Simulation summary

We ran transition-state theory on optB88-vdW//r²SCAN+rVV10 on the reaction Ru(EtCp)2 → Ru(EtCp)* + EtCp* (Ru(EtCp)2 = bis(ethylcyclopentadienyl)ruthenium) at a full inhibitor layer of butanoic acid (bound by nPrCOOH → C4H7O2* + ½ H2; 6.1 per nm²), less one molecule per cell, on Cu(111) (clean surface) (1.48 nm² slab cell, gas phase at 10 Pa) (remark: not checked against measurements; a surface atom is drawn up, over an unknown barrier; from a constrained structure, not a true saddle; the inhibitors move aside, over an unknown barrier; with estimated vibrations) and found that its log10 of the rate constant of the reaction from the adsorbed state in s⁻¹ (250 °C) is -25.9. We ran RPBE//r²SCAN+rVV10 on the reaction Ru(tmm)(CO)3 → Ru(CO)3* + tmm* (Ru(tmm)(CO)3 = tricarbonyl(trimethylenemethane)ruthenium) on (110) face of tungsten with a half monolayer of atomic oxygen adsorbed in threefold hollow positions (2×1 periodicity) (surface cell area 1.13 nm²) (remark: r2SCAN+rVV10 missed its lab check on barriers; a structure isn't fully relaxed; the saddle covers only part of the step; the saddle may be that of another motion) and found that its transition-state energy (relative to the separated reactants) is 2.16 eV. We ran transition-state theory on optB88-vdW//r²SCAN+rVV10 on the reaction Ru(acac)3 → Ru(acac)2* + acac* (Ru(acac)3 = tris(acetylacetonato)ruthenium) at a full inhibitor layer of (dimethylamino)trimethylsilane (bound by SiMe3(NMe2) → SiC5H14N* + ½ H2; 1.9 per nm²), less one molecule per cell, on Ru(0001) (clean surface) (1.57 nm² slab cell, gas phase at 10 Pa) (remark: not checked against measurements; with estimated vibrations) and found that its Arrhenius activation energy of the reaction from the adsorbed state (250 °C) is 0.41 eV, its log10 of the rate constant of the reaction from the adsorbed state in s⁻¹ (250 °C) is 9.1, its log10 of the reverse rate constant in s⁻¹ (250 °C) is -1.5 and its log10 of the forward rate per site in s⁻¹, ignoring the reverse reaction (250 °C) is 1.6. We ran transition-state theory on r²SCAN+rVV10 on the reaction O-H* + Ru(EtCp)2 → O-Ru(EtCp)* + EtCpH (Ru(EtCp)2 = bis(ethylcyclopentadienyl)ruthenium) at a full inhibitor layer of (tert-butyl)(dimethylamino)dimethylsilane (bound by SiMe2(tBu)(NMe2) + H* → SiC6H15* + C2H7N; 2.1 per nm²) on amorphous SiO2 with 4.1 OH per nm² (1.45 nm² cell, gas at 10 Pa) (remark: not checked against measurements; an unconfirmed saddle; one patch of a glass that a learned potential made; the slab has a lower form; with estimated vibrations) and found that its Arrhenius activation energy of the reaction from the adsorbed state (250 °C) is 2.39 eV, its log10 of the prefactor of the reaction from the adsorbed state in s⁻¹ (250 °C) is 11.1, its log10 of the rate constant of the reaction from the adsorbed state in s⁻¹ (250 °C) is -11.9, its log10 of the reverse rate constant in s⁻¹ (250 °C) is 12.2 and its log10 of the reaction probability per collision (250 °C) is -23.5. When the reaction [C6H5N]H* + Ru(EtCp)2 → [C6H5N]Ru(EtCp)* + EtCpH (Ru(EtCp)2 = bis(ethylcyclopentadienyl)ruthenium) at a full inhibitor layer of aniline (bound by aniline + OH* → C6H6N* + H2O; 2.7 per nm²), less one molecule per cell, on amorphous MoO3 with 4.1 OH per nm² (a model of molybdenum's native oxide) (1.46 nm² cell) is calculated with rev-vdW-DF2//r²SCAN+rVV10 (remark: not checked against measurements; one patch of a glass that a learned potential made; other bonds change too), the reaction energy (from the separated reactants to the separated products) is -0.12 eV. We ran transition-state theory on r²SCAN+rVV10 on the reaction O-H* + MoO2Cl2 → O-MoO2Cl* + HCl at a full inhibitor layer of bis(dimethylamino)dimethylsilane (bound by SiMe2(NMe2)2 + H* → SiC4H12N* + C2H7N; 1.7 per nm²) on amorphous HfO$_2$ surface with an OH density of 6.7 nm⁻² (1.19 nm² slab cell, gas phase at 10 Pa) (remark: not checked against measurements; a structure isn't fully relaxed; from a constrained structure, not a true saddle; one patch of a glass that a learned potential made; with estimated vibrations) and found that its log10 of the net rate per site in s⁻¹, ignoring competing reactions (250 °C) is 4.2, its log10 of the net rate per site in s⁻¹, ignoring competing reactions (400 °C) is 4.1 and its log10 of the net rate per site in s⁻¹, ignoring competing reactions (550 °C) is 3.9. We ran rev-vdW-DF2//r²SCAN+rVV10 on the reaction [C4H9S]* + MoO2(acac)2 → acac* + [C4H9S]MoO2(acac) (MoO2(acac)2 = bis(acetylacetonato)dioxomolybdenum) at a full inhibitor layer of butanethiol (bound by BuSH → C4H9S* + ½ H2; 5.6 per nm²) on clean TiN(100) (surface cell area 1.78 nm²) (remark: not checked against measurements; from a constrained structure, not a true saddle; its electronic state is in doubt; the reference layer relaxed to a lower form) and found that its transition-state energy (relative to the separated reactants) is 6.58 eV and its activation barrier (from the adsorbed state) is 7.12 eV. When the reaction Ru(acac)2(CO)2 → Ru(acac)(CO)2* + acac* (Ru(acac)2(CO)2 = bis(acetylacetonato)dicarbonylruthenium) on Mo(110) (clean surface) (surface cell area 1.54 nm²) is calculated with optB88-vdW//r²SCAN+rVV10 (remark: r2SCAN+rVV10 missed its lab check on barriers; a higher saddle may lie on the way; a lower path may exist; a structure isn't fully relaxed; an unconfirmed saddle; the adsorbed molecule has a nearly broken bond; the saddle may be that of another motion), the activation barrier (from the adsorbed state) is 0.09 eV. We ran transition-state theory on rev-vdW-DF2//r²SCAN+rVV10 on the reaction Ru(EtCp)* + H2 → RuH(EtCp)* + H* (with that H on an atom that held the fragment) on Cu2O(100) with 5.6 bridging OH per nm² (a model of copper's native oxide), carrying the product of O-H* + Ru(EtCp)(dmpd) → O-Ru(EtCp)* + Hdmpd (1.43 nm² slab cell, gas phase at 10 Pa) (remark: not checked against measurements; the precursor's own reaction is doubtful; the product can fall back, so it assumes a further step that takes 1 s) and found that its log10 of the net rate per site in s⁻¹, ignoring competing reactions (150 °C) is -11.5, its log10 of the net rate per site in s⁻¹, ignoring competing reactions (250 °C) is -11.2, its log10 of the net rate per site in s⁻¹, ignoring competing reactions (350 °C) is -11.1 and its log10 of the net rate per site in s⁻¹, ignoring competing reactions (450 °C) is -11.0. We ran rev-vdW-DF2//r²SCAN+rVV10 on tetrakis(ethylmethylamido)hafnium adsorbed on a-Si$_3$N$_4$ with 4.3 F/nm² and 4.3 NH/nm² (surface cell area 1.16 nm²) (remark: not checked against measurements; crowded by its periodic images; one patch of a glass that a learned potential made; the slab has a lower form) and found that its molecular adsorption energy (negative if bound) is -1.11 eV.